{"compound": "a-InGaZnO4 obtained at a quenching rate of 270 K ps⁻¹", "system": "Zn atom (bonded to 5 O at 1.97 to 2.28 Å), defect-free, quenched sample 7", "method": "r2SCAN meta-GGA", "remark": "such values missed their lab check; a learned potential made the glass", "quadrupole coupling C_Q of ⁶⁷Zn [MHz]": -15.4, "field-gradient asymmetry η": 0.45}